Crystal, Space group, Case, Theory, Remark, Result
AlAg₇, "I4/mmm, No. 139", -, HSE06, -, electronic density of states near the Fermi level (within about 0.2 eV) 0.204 states/eV per atom
SrMn2N3, Cmcm, -2.25% biaxial strain in the (010) plane, MS-B86bl, -, electronic density of states near the Fermi level (within about 0.4 eV) 0.574 states/eV per atom
C₁₈H₁₂N₂S₂, "P1̄, No. 2", -, LDA, -, calculated bandgap energy 0.36 eV
Al₃CuNi₄, "Pmmm, No. 47", -, HSE03, -, calculated bandgap energy 0.00 eV
Ti₂Al₂O₇, "C2/c, No. 15", -, HSE06, -, calculated bandgap energy 5.27 eV
KAg3CdC6N6, P312, -, MS1, -, formation energy per atom 0.23 eV per atom
AlLuZnSe₄, "I4̄, No. 82", under 1 GPa pressure, PBEsol, -, median of the optical transition energies 4.673 eV
Ni₅Mn, "P6̄2m, No. 189", "(0001) in-plane biaxial strain of -2.25%, no out-of-plane cell relaxation", HSE12s, doubtful, strain-induced change in total energy 37.68 meV per atom; average in-plane stress (tensile positive) -3.281 GPa